Computed values

Task: estimate the MACE-MPA-0 (machine-learned potential) result for a substitutional Ga impurity at the Sn site (Ga_Sn) (site 1 of 2) in MgZnSn₄O₁₀ (space group Amm2) (1/12 substitution).
Answer: substitution energy 0.2 eV

Task: estimate the PBEsol result for a substitutional Pt impurity at the Pd site (Pt_Pd) in L12 PdCu₃ (1/8 substitution) (remark: doubtful: it includes the strain energy of another functional's geometry).
Answer: substitution energy -0.1 eV

Task: estimate the PBEsol result for a substitutional Hg impurity at the Au site (Hg_Au) in Mg₃Au (space group P6₃/mmc) (1/8 substitution) (remark: doubtful: it includes the strain energy of another functional's geometry).
Answer: substitution energy 0.6 eV

Task: estimate the SCAN result for Sb substituting for Si (site 5 of 5) in CSi5 (space group P-6m2) (1 in 30) (remark: doubtful: it includes the strain energy of another functional's geometry).
Answer: substitution energy 1.5 eV